Calculated properties

In2V2O7 (Fd-3m, #227) / r2SCAN+U, with HSE06's ε∞ / maximum phonon frequency ω_max at Γ (with NAC): 780 1/cm
CaAu4Cd2 (I4/mmm, #139) / r2SCAN, with independent particles / extinction coefficient k of the film at 365 nm: 2.23 / optical constant n of the film at a wavelength of 365 nm: 1.33